Computed values

PW91 gives trigonal AlCuAg2 [P3m1] a mean density of states in a window of roughly ±0.2 eV centred on EF of 0.280 states/eV per atom and a mean carrier speed at the Fermi energy of 8.692 10⁵ m/s.

DFT-PBEsol predicts that HfTiSi4 [F222] has a mean density of states in a window of roughly ±0.2 eV centred on EF of 0.338 states/eV per atom, an isotropic shear modulus μ (Hill approximation) of 110.6 GPa, a polycrystalline Young's modulus (Hill) of 265.6 GPa, an unscreened plasma energy averaged over polarisation directions of 5.388 eV, a ρ × λ (directional average) of 12.18 10⁻¹⁶ Ω m² and a Hill-averaged Poisson ratio of 0.201.

DFT-PBE predicts that Rb3As [P63/mmc] (remark: doubtful) has a mean density of states in a window of roughly ±0.2 eV centred on EF of 0.075 states/eV per atom.

WC gives W2BSi [P-6m2] (on the lattice of W2CSi) a mean density of states in a window of roughly ±0.2 eV centred on EF of 0.678 states/eV per atom and a mean carrier speed at the Fermi energy of 3.655 10⁵ m/s.

DFT-r2SCAN predicts that cubic Rh3Nb [Pm-3m] has a mean density of states in a window of roughly ±0.2 eV centred on EF of 0.526 states/eV per atom and a mean carrier speed at the Fermi energy of 5.550 10⁵ m/s.

rVV10 gives tetragonal V2ZrHfN4 [P4/mmm] a mean density of states in a window of roughly ±0.2 eV centred on EF of 0.680 states/eV per atom, a spin polarisation near the Fermi level of 40.46 % and a largest local spin magnetic moment μ_spin of 1.061 Bohr magnetons.

PW91 predicts that hcp Zr has a mean density of states in a window of roughly ±0.2 eV centred on EF of 1.024 states/eV per atom.

DFT-PBEsol predicts that NbB [Cmcm] (on the lattice of WB) has a mean density of states in a window of roughly ±0.2 eV centred on EF of 0.213 states/eV per atom, a mean carrier speed at the Fermi energy of 6.576 10⁵ m/s, an unscreened plasma energy averaged over polarisation directions of 5.282 eV and a ρ × λ (directional average) of 12.87 10⁻¹⁶ Ω m².